DFT results

Calculations on Mg2MoWSe8 in #5 with r2SCAN+rVV10 yield a highest Γ-point phonon frequency of the simulation cell of 335.0 cm⁻¹.

Calculations on Lu2S3 in #11 with PET-MAD-S 1.6 (machine-learned potential) yield a highest Γ-point phonon frequency of the simulation cell of 323.4 cm⁻¹.

Calculations on A15 Mo3Pt with GGA-PBEsol yield a highest Γ-point phonon frequency of the simulation cell of 273.0 cm⁻¹, a Poisson's ratio (Voigt–Reuss–Hill average) of 0.352, a polycrystalline longitudinal sound velocity of 5.651 km/s, a S-wave velocity of the polycrystalline material of 2.702 km/s and a Debye temperature ΘD from the average sound velocity of 365.0 K.

Calculations on AlAsO4 in #141 with r2SCAN+D3(BJ) yield a highest Γ-point phonon frequency of the simulation cell of 963.5 cm⁻¹.

With GGA-PBEsol, we obtain for MgZnSeS in #33 a highest Γ-point phonon frequency of the simulation cell of 349.0 cm⁻¹ and an enthalpy of mixing ΔH_mix from the Pna21 end members MgZnS2 and MgZnSe2 of 0.004 meV/atom.

Calculations on Mn3CuN in #115 (at the lattice parameters of Mn3GaN) with SevenNet-0 (machine-learned potential) (remark: doubtful) yield a highest Γ-point phonon frequency of the simulation cell of 542.5 cm⁻¹.

With HSE, we obtain for AgCuGa2S2Te2 in C2 a highest Γ-point phonon frequency of the simulation cell of 321.0 cm⁻¹.

With PET-MAD-S 1.6 (machine-learned potential), we obtain for Cs2BrIF2 in #107 a highest Γ-point phonon frequency of the simulation cell of 270.3 cm⁻¹.

Calculations on Pb2SeS in #99 with r2SCAN+rVV10 yield a highest Γ-point phonon frequency of the simulation cell of 210.0 cm⁻¹.

With r²SCAN, we obtain for FrIn2Cl3 in I4/mmm a highest Γ-point phonon frequency of the simulation cell of 164.2 cm⁻¹.

Calculations on ZnHgSe2 in #8 with LDA yield a highest Γ-point phonon frequency of the simulation cell of 227.1 cm⁻¹.

Calculations on PtSe in P42/mmc with r²SCAN yield a highest Γ-point phonon frequency of the simulation cell of 286.1 cm⁻¹.

Calculations on Ca3CdO4 in Cmmm with r2SCAN+D3(BJ)-ATM yield a highest Γ-point phonon frequency of the simulation cell of 486.8 cm⁻¹.

With rVV10, we obtain for SrPbBr4 in #10 a highest Γ-point phonon frequency of the simulation cell of 157.4 cm⁻¹.

With GGA-PBEsol, we obtain for KTaO3 in #38 a highest Γ-point phonon frequency of the simulation cell of 916.7 cm⁻¹.

With PET-OMAD-S (machine-learned potential), we obtain for Cu2GeSTe2 in #8 a highest Γ-point phonon frequency of the simulation cell of 303.5 cm⁻¹.